compound, case, method, mean separation of the defect's fluorine atom from 2 neighbouring hafnium atoms [angstrom]
monoclinic hafnium oxide, "substitutional F impurity at the O site (F_O), charge +1, at a 3-fold site of O, C1 symmetry", RPBE at r²SCAN's lattice, 2.170